crystal, symmetry, functional, result
Pb3In2Br8, C2/m, r²SCAN+rVV10, Pb–Br nearest-neighbor distance 2.95 Å; In–Br nearest-neighbor distance 3.18 Å
CaAg8Zn2, C2/m, DFT (r2SCAN), Ag–Zn nearest-neighbor distance 2.71 Å; Ca–Ag nearest-neighbor distance 2.93 Å